First-principles data

Within PBEsol on rescaled r2SCAN geometries, the bound B–vacancy pair, with the vacancy on the Co site, in cubic cobalt disilicide (space group #225) (B adjacent to 8 Si) (remark: not checked against measurements; the lowest interstitial has a host atom off its site, which may take a high barrier to reach; in the undisturbed crystal it would dissolve less, bind to vacancies much more strongly and perhaps move faster) is found to have a binding energy of interstitial boron to the vacancy excluding ZPE (positive for attraction) of 1.36 eV and a B–vacancy binding energy (relative to interstitial B, positive for attraction, with r2SCAN ZPE correction) of 1.36 eV.